First-principles data

[DFT-r2SCAN] A-lanthanum(III) oxide, zirconium atom occupying a lanthanum lattice site neighboring a silicon atom occupying a lanthanum lattice site (ZrLa–SiLa), charge +2, C1 but nearly Cs symmetry, local vibrational mode: the highest of 4 found about its light atoms, mainly a stretch of O-Si: share of the mode's kinetic energy (on the defect's Si) = 0.47, share of the mode's kinetic energy (on an O 1.64 Å from the defect's Si) = 0.44, share of the mode's kinetic energy (on an O 1.66 Å from the defect's Si) = 0.05, angle of the motion from the c axis (for the defect's Si) = 67 degrees
[DFT-r2SCAN] amorphous Ga-Zn oxide (Ga:Zn = 2:1), O atom (bonded to 1 Ga and 3 Zn; 3.22 Å from the defect) at an O vacancy (charge +2; the missing O was bonded to 2 Ga and 1 Zn; nearest metals Zn at 1.8 Å, Ga at 2.1 Å, Ga at 2.6 Å, Zn at 3.0 Å and Ga at 3.3 Å) (remark: such values missed their lab check; a learned potential made the glass): quadrupole coupling C_Q of ¹⁷O = 2.45 MHz, field-gradient asymmetry η = 0.40
[rev-vdW-DF2] Cr_W point defect in 1L Janus WSSe (2H), free-standing (remark: its spin or shape changed in this method; such values missed their lab check): transition level above valence band (0/-1) = 1.75 eV, transition level below conduction band (0/-1) = 0.00 eV, transition level relative to the vacuum level (0/-1) = -3.89 eV
[ωB97M-V/C-PCM//B3LYP-D4] Si–Ge bond scission in SiH(GeH3)2-GeH3, a molecular model of SiGe, via acidic hydrolysis with H3O⁺ in water, 3 further explicit waters, etchant at 1 mol/L, direct path with no adduct (remark: this method missed its lab check; the change with temperature is unreliable; probably too high, as the hydronium must stay beside the bond; ωB97M-V's barriers for Ge and SiGe are far above those from measured etch rates): log10 of the Eyring rate per bond in s⁻¹ (80 °C, 1 mol/L of etchant) = -17.4, log10 of the Eyring rate per bond in s⁻¹ (160 °C, 1 mol/L of etchant) = -13.6
[harmonic transition-state theory on RPBE//rev-vdW-DF2] step AlCl3* → AlCl2* + Cl* on Cp-precovered NiAl(110) (Al/Ni termination, 3.7 Cp nm⁻²), 1.64 nm² cell (remark: an adsorbed state may be short-lived; the saddle has no imaginary mode on a rigid slab; may be too fast, as any rise to the separated fragments isn't counted): log10 of the forward rate constant in s⁻¹ (200 °C) = -9.7, log10 of the forward rate constant in s⁻¹ (300 °C) = -6.0, log10 of the forward rate constant in s⁻¹ (400 °C) = -3.3
[r2SCAN + T-matrix and Boltzmann transport] 4H-SiC (P63mc), Pd on Si's site, 4H polytype, hexagonal (h) Si site, charge +2, no free-carrier scattering, 1e20 defects/cm³ (remark: this method missed its lab check on dopants that give free carriers; the defect's scattering is probably a little low): lattice thermal conductivity at 300 K (perpendicular to c) = 169 W/(m K), lattice thermal conductivity at 300 K (along c) = 149 W/(m K)
[HSE06 on r2SCAN geometries] Ti-substituted 3C-SiC (F-43m, 1.56% of the Si sublattice, dopant concentration 7.6×10²⁰ cm⁻³), periodic array of neutral dopants, at the undoped r2SCAN lattice, no spin-orbit coupling (remark: not checked against measurements): shift of the valence band edge on doping (aligned at the host's cores) = -0.046 eV, spectral weight kept by the valence band edge = 98 %, share of the valence band edge on Ti = 0.9 %, shift of the conduction band edge on doping (aligned at the host's cores) = 0.000 eV, spectral weight kept by the conduction band edge = 96 %, share of the conduction band edge on Ti = 3.6 %
[r2SCAN ΔSCF on r2SCAN+rVV10 geometries] bare Si(111), with adatoms and rest atoms (2×2), C atom (bonded to 3 H and C) of intact adsorbed EtOH, coverage 0.65 per nm² (remark: not checked against measurements; the real surface's full reconstruction is left out): core-level C 1s binding-energy shift (relative to C bonded to 3 H and C in gaseous EtOH) = -0.06 eV, initial-state part of the C 1s shift (relative to C bonded to 3 H and C in gaseous EtOH) = 1.59 eV, final-state (screening) part of the C 1s shift (relative to C bonded to 3 H and C in gaseous EtOH) = -1.65 eV
[DFT-r2SCAN] Ni2Al3 (P-3m1, no. 164), unsupported nanowire of diameter 0.47 nm with its axis along [10-10], made, 9 atoms per repeat, as Al5Ni4, 300 K, current along the wire (remark: not checked against measurements; partly reconstructed from the ideal cut; magnetic here, unlike the bulk, perhaps spuriously; functionals differ widely on its moments; its moments gain little, and may vanish with more k-points; very sensitive to the Fermi level): ballistic conductance (Fermi level shifted by -0.2 eV) = 2.37 G₀, ballistic conductance (Fermi level shifted by -0.1 eV) = 2.05 G₀, ballistic conductance (Fermi level shifted by +0.1 eV) = 2.66 G₀, ballistic conductance (Fermi level shifted by +0.2 eV) = 2.96 G₀
[transition-state theory on r2SCAN+rVV10] GaF3(01-12) at its fivefold site, ligand transfer F* + BCl3 → Cl* + BFCl2, which hands Cl to a top Ga atom (originally bonded to 5 F; already with 2 Cl in place of as many F), 2.01 nm² cell (remark: this method missed its lab check on barriers; a higher saddle may lie on the way; other bonds change too; the saddle covers only a later part of the step): log10 of the rate of crossing the barrier in s⁻¹ (from the gas at 1 Torr, per free site, 250 °C) = -6.9, log10 of the rate of crossing the barrier in s⁻¹ (from the gas at 1 Torr, per free site, 350 °C) = -5.7, log10 of the rate constant of crossing the barrier in s⁻¹ (from the adsorbed state, 150 °C) = -10.3, log10 of the rate constant of crossing the barrier in s⁻¹ (from the adsorbed state, 250 °C) = -5.8, log10 of the rate constant of crossing the barrier in s⁻¹ (from the adsorbed state, 350 °C) = -2.8
[DFT-r2SCAN] zinc-blende indium monophosphide, phosphorus-on-indium antisite defect neighboring a phosphorus-on-indium antisite defect (PIn–PIn), in its lowest form at each charge: relaxation volume (charge +2, Fermi level at the valence band top) = -27.0 Å³, relaxation volume (charge +2, Fermi level at the conduction band bottom) = 0.3 Å³, slope of the formation energy with tensile biaxial strain in the (001) plane (charge +2, Fermi level at the valence band top, minimum over orientations) = -12 meV/%, slope of the formation energy with tensile biaxial strain in the (001) plane (charge +2, Fermi level at the valence band top, maximum over orientations) = 163 meV/%, slope of the formation energy with tensile strain under uniaxial stress along [110] (charge +2, Fermi level at the valence band top, minimum over orientations) = -100 meV/%, slope of the formation energy with tensile strain under uniaxial stress along [110] (charge +2, Fermi level at the valence band top, maximum over orientations) = 97 meV/%
[PBEsol ΔSCF on r2SCAN geometries] orthorhombic Hf0.5Zr0.5O2 between TiN(111) electrodes, Zr atom (bonded to 6 O at 2.07 to 2.31 Å and 1 F at 2.16 Å; bonded to the added F; 2.8 Å into the orthorhombic Hf0.5Zr0.5O2 from the electrode's outer plane that the polarization points towards) at interstitial F (1.1 Å outside the electrode's outer plane that the polarization points towards) in a stack (remark: atoms' shifts narrowly missed their lab check; one small model of the interface; the stack's own moments are left out; without the defect, a final state screened by an electron from the metal, up to 1 eV under the poorly screened one; a final state screened by an electron from the metal, up to 1 eV under the poorly screened one): core-level Zr 3d binding-energy shift (relative to the same atom without the defect) = 0.43 eV, initial-state part of the Zr 3d shift (relative to the same atom without the defect) = 0.45 eV, final-state (screening) part of the Zr 3d shift (relative to the same atom without the defect) = -0.02 eV
[DFT-r2SCAN] Al8SbAs7 (F-43m), Na on Al's site, an ordered alloy, on the 16e site with 4 As neighbours at a mean 2.48 Å: Bader charge of the Na atom (defect charge -2) = 0.79 e
[LAK with a full core hole on r2SCAN geometries] amorphous In-Ga-Zn oxide (In:Ga:Zn = 2:2:1), O atom (of a hydroxyl; neighbours Zn at 1.99 Å (which has 4 O), In at 2.12 Å (6 O), In at 2.55 Å (6 O); H at 0.985 Å; 0.98 Å from the defect) at interstitial H (charge +1; as a hydroxyl; nearest metals Zn at 2.5 Å, Zn at 2.7 Å, Ga at 2.8 Å, In at 2.8 Å and In at 2.9 Å), 1 eV broadening, energy scale calibrated to ZnO's measured peak (remark: such values missed their lab check; a learned potential made the glass): onset of the O K-edge absorption (where the cross-section reaches 0.25 Mb) = 533.45 eV, centroid of the O K-edge absorption (over 528 to 548 eV) = 539.30 eV, peak energy of the O K-edge absorption (the only peak) = 538.5 eV
[DFT-HSE06] ordered Hf0.5Zr0.5O2 (Pc, no. 7), hydrogen interstitial neighboring a carbon atom occupying an oxygen lattice site (H_i–C_O), on the O site with 2 Hf + 2 Zr neighbours at a mean 2.19 Å, net spin 1 μB at charge 0 and 0 μB at charge -1, in a metastable form at charge 0 (remark: one charge is never the lowest (negative U); such values missed their lab check): emission width at 0 K (electron capture at charge 0) = 0.52 eV
[DFT-r2SCAN] Zr-for-Cu substitution at the Σ5 (310)[001] STGB of θ-CuAl2, one solute atom per 0.91 nm² (remark: not checked against measurements; a lower, rearranged form isn't counted; may depend strongly on the coverage): Rice-Wang change in the work of separation per solute atom (negative if embrittling) (solute at its most stable site on either fracture surface) = -0.23 eV, change in the work of separation per area (solute at its most stable site on either fracture surface) = -0.04 J/m², free-surface segregation energy from a substitutional site in bulk CuAl2 (negative if bound) (solute at its most stable site on either fracture surface) = -1.64 eV
[HSE06 on r2SCAN geometries] amorphous 3:2:1 indium-gallium-zinc oxide, O atom (bonded to 3 In; 3.22 Å from the defect) at interstitial H (charge -1; as a hydroxyl; nearest metals In at 2.4 Å, Zn at 2.4 Å, In at 2.5 Å, Ga at 2.6 Å and In at 3.1 Å) (remark: such values missed their lab check; a learned potential made the glass; metals trap two of the electrons, and in HSE06 such forms are almost never as stable as charge +1): quadrupole coupling C_Q of ¹⁷O = 5.79 MHz
[DFT-r2SCAN] amorphous 1:4:1 indium-gallium-zinc oxide, Ga atom (bonded to 4 O; 2.84 Å from the defect) at interstitial H (charge -1; as a hydroxyl; nearest metals Ga at 2.4 Å, Ga at 2.6 Å, Zn at 2.7 Å, Ga at 2.8 Å and In at 3.0 Å) (remark: such values missed their lab check; a learned potential made the glass; it may ionize in a larger cell; metals trap two of the electrons, and in HSE06 such forms are almost never as stable as charge +1): quadrupole coupling C_Q of ⁷¹Ga = -7.4 MHz, field-gradient asymmetry η = 0.71
[DFT-HSE06] cubic indium sesquioxide, nitrogen atom occupying an oxygen lattice site neighboring a gallium atom occupying an indium lattice site (NO–GaIn), charge 0, spin 1/2, on the In site with 6 O at a mean 2.19 Å, about C1 symmetry, nucleus: In with 5 O at 2.17 to 2.21 Å and 1 N at 2.25 Å, 2.25 Å from the atom with the most spin (remark: the isotropic part lacks core polarization): isotropic ¹¹⁵In hyperfine coupling a = -148 MHz, axial ¹¹⁵In hyperfine coupling b (A∥ = a + 2b) = 2.64 MHz
[DFT-PBEsol] SiO2(101) (α-cristobalite, 4.9 single silanols/nm²), band of the bend of OH bonded to Si (the lower in wavenumber of 2 such; one mode per cell) at the reacting site after the step Ge-O-H* + Hf(NMe2)4 → Ge-O-Hf(NMe2)3* + HNMe2 (earlier: GeCl4 binds at O-H and loses Cl as HCl, then H2O replaces the grafted group's Cl with OH, releasing HCl (three times)), 1.6 nm² cell (remark: not checked against measurements; the product may have lower forms; rough, from few k-points): infrared intensity (per cell, summed over both in-plane directions) = 72 km/mol
[rev-vdW-DF2//r2SCAN+rVV10] uncovered Ge(100)-p(2×2) with buckled surface dimers, reaction ZrCp(NMe2)3 → Zr(C5H5)(NMe2)2* + NMe2* (dissociative adsorption), 1.28 nm² cell (remark: r2SCAN+rVV10 missed its lab check on barriers; a higher saddle may lie on the way; the saddle covers only a later part of the step; the saddle covers only part of the step): reverse barrier = 0.22 eV
[transition-state theory with Eckart tunneling on r2SCAN-D4//ωB97X-D3(BJ)] gas-phase protolysis Pt(CH3)3Cp + CH3C(O)OH → Pt(CH3C(O)O)(CH3)2Cp + CH4 (remark: the same calculation in ωB97M-V missed its lab check on rates): log10 of the rate constant in cm³ molecule⁻¹ s⁻¹ (100 °C, high-pressure limit) = -28.2, log10 of the rate constant in cm³ molecule⁻¹ s⁻¹ (200 °C, high-pressure limit) = -25.7, log10 of the rate constant in cm³ molecule⁻¹ s⁻¹ (300 °C, high-pressure limit) = -24.0, log10 of the rate constant in cm³ molecule⁻¹ s⁻¹ (400 °C, high-pressure limit) = -22.7
[DFT-r2SCAN] monoclinic (P21/c) Hf0.5Zr0.5O2 with Li on 6.25% of the cation sites and compensating vacancies on 4.69% of the O sites, stress-free, one quasi-random Hf15Zr15Li2O61 cell (remark: not checked against measurements): shortest edge of the pseudocubic cell = 5.142 Å, middle edge of the pseudocubic cell = 5.169 Å, longest edge of the pseudocubic cell = 5.313 Å
[r2SCAN ΔSCF] monoclinic zirconium oxide, silicon atom occupying a zirconium lattice site neighboring a magnesium atom occupying a zirconium lattice site (SiZr–MgZr), charge -2, atom: Mg with 7 O at 2.01 to 2.43 Å and 1 Si at 2.87 Å, part of the defect (remark: such values missed their lab check, which had only other elements; the frozen core may make Mg's shifts 10 to 20% too large): core-level Mg 2p binding-energy shift (relative to Mg on Zr's site at charge -2) = 0.04 eV, initial-state part of the Mg 2p shift (relative to Mg on Zr's site at charge -2) = 0.05 eV, final-state (screening) part of the Mg 2p shift (relative to Mg on Zr's site at charge -2) = -0.01 eV